DFT results

According to HSE, As on Ge's site next to a vacancy of Ge in diamond-cubic Ge (space group Fd-3m) (at the measured lattice, charge 0, spin 1/2, about Cs symmetry, nucleus: Ge with 4 Ge at 2.45 to 2.46 Å, 4.18 Å from the atom with the most spin) (remark: probably depends on the cell's size; sensitive to the k-mesh; rough, as it's sensitive to the k-mesh; the isotropic part lacks core polarization) has a smallest-magnitude principal value of the ⁷³Ge hyperfine tensor of -4.33 MHz, a ⁷³Ge hyperfine principal value A2 (ordered by magnitude) of -4.45 MHz and a ⁷³Ge principal hyperfine coupling constant (largest in magnitude) of -10.6 MHz.